First-principles data

Within BEEF-vdW, a neutral Y-on-Mg antisite (YMg) in MgY$_{3}$Zn$_{4}$ [R-3m] (32-atom supercell, elemental reference states) (remark: doubtful: it includes the strain energy of another functional's geometry) is found to have a defect formation energy of 0.04 eV.
Within r²SCAN+SOC, a neutral Ag vacancy (site 1 of 3) in Ba2Ag4BiAs3 [P-4m2] (30-atom cell, from the pure elements) (remark: doubtful: it includes the strain energy of another functional's geometry) is found to have a defect formation energy of 0.66 eV.
Within WC, a neutral Co vacancy (Vac$_{Co}$) (site 7 of 7) in V$_{3}$Co$_{13}$ [Amm2] (32-site supercell, μ_V at the V-rich limit) (remark: doubtful: it includes the strain energy of another functional's geometry) is found to have a defect formation energy of 2.05 eV.
Within r2SCAN, a neutral Co vacancy in FeCoSn4 [I422] (24-atom cell, from the pure elements) is found to have a defect formation energy of 0.21 eV.
Within PBEsol, a neutral B vacancy (VB) (site 2 of 2) in La$_{3}$B$_{4}$ [Immm] (35-site supercell, μ_B at the B-rich limit) is found to have a defect formation energy of 2.97 eV.
A neutral Ti vacancy (VTi) (site 2 of 2) in TiMoSiC$_{3}$ [P3m1] (48-atom supercell, elemental reference states) was studied in r²SCAN+SOC (remark: doubtful: it includes the strain energy of another functional's geometry), where its defect formation energy equals 5.37 eV.
A neutral Ta vacancy (next to 2 As and 4 P) in Ta3Nb3AsP5 [P1] (48-atom cell, from the pure elements) was studied in PBEsol, where its defect formation energy equals 4.02 eV.
A neutral Zn vacancy (VZn) in Y$_{3}$ZnAl$_{2}$ [P4/mmm] (24-atom supercell, elemental reference states) was studied in r2SCAN, where its defect formation energy equals 1.37 eV.
A neutral W-on-Nb antisite (WNb) in TaNbW$_{2}$C$_{3}$ [R3m] (28-atom supercell, elemental reference states) was studied in HSE06 (remark: doubtful: it includes the strain energy of another functional's geometry), where its defect formation energy equals 1.21 eV.
Within PET-OMAD-S (machine-learned potential), a neutral interstitial N atom (N$_{i}$) in NbCuAl$_{2}$ [P4/mmm] (32-atom supercell, elemental reference states) is found to have a defect formation energy of -0.38 eV.
A neutral Pd vacancy (VPd) (site 3 of 4) in FePd$_{9}$Sn$_{2}$ [P4/mmm] (24-atom supercell, elemental reference states) was studied in r2SCAN (remark: doubtful: it includes the strain energy of another functional's geometry), where its defect formation energy equals 1.00 eV.
Within MACE-MPA-0 (machine-learned potential), a neutral O interstitial in SrZr2Pt2 [I4/mmm] (25-atom cell, from the pure elements) is found to have a defect formation energy of -3.65 eV.
Within PBEsol, a neutral Ga vacancy (VGa) in AgGa$_{2}$Al$_{5}$ [C2/m] (32-atom supercell, elemental reference states) is found to have a defect formation energy of 0.65 eV.
Within PBEsol, a neutral Bi vacancy (VBi) (7-fold site) in LiBi$_{4}$Nb$_{3}$O$_{14}$ [C2/c] (44-atom supercell, elemental reference states) (remark: doubtful: the cell isn't fully relaxed) is found to have a defect formation energy of 5.63 eV.
Within PBEsol, a neutral Ba vacancy (VBa) (site 1 of 2) in Ba$_{3}$Ti$_{2}$InO$_{9}$ [P-3m1] (30-atom supercell, elemental reference states) (remark: doubtful) is found to have a defect formation energy of 9.36 eV.
A neutral H interstitial in Pb5ZnS5Te [P1] (24-atom cell, from the pure elements) was studied in PET-MAD-S 1.6 (machine-learned potential), where its defect formation energy equals 0.82 eV.